In2Al3GaP6 (Cm)
functional: HSE06
remark: doubtful: it includes the strain energy of another functional's geometry
excess enthalpy over a mechanical mixture of C2/m InGa$_2$P$_3$ and C2/m InAl$_2$P$_3$: -3.149 meV atom⁻¹